According to r2SCAN meta-GGA, Ti2SbP (R3m) has a number of electrons in occupied 3p states per P atom of 3.8 and a barycentre of the filled part of the P 3p band referenced to the Fermi energy of -4.17 eV.

At the r2SCAN+rVV10 level, KAgZrTe3 (P21/m) shows a number of electrons in occupied 5s states per Te atom of 1.8, a mean energy of the filled tellurium 5s states measured from the valence band edge of -11.12 eV, a number of electrons in occupied 5p states per Te atom of 4.7 and a mean energy of the filled tellurium 5p states measured from the valence band edge of -2.56 eV.

At the r2SCAN meta-GGA level, CaMgTl2 (Fm-3m) shows a number of electrons in occupied 6s states per Tl atom of 1.7, a barycentre of the filled part of the Tl 6s band referenced to the Fermi energy of -6.54 eV, a number of electrons in occupied 6p states per Tl atom of 2.6 and a barycentre of the filled part of the Tl 6p band referenced to the Fermi energy of -2.08 eV.

According to r2SCAN meta-GGA, BaPt2AlSn (P21/m) has a number of electrons in occupied 5s states per Sn atom of 1.6, a barycentre of the filled part of the Sn 5s band referenced to the Fermi energy of -7.59 eV, a number of electrons in occupied 5p states per Sn atom of 2.9 and a barycentre of the filled part of the Sn 5p band referenced to the Fermi energy of -3.18 eV.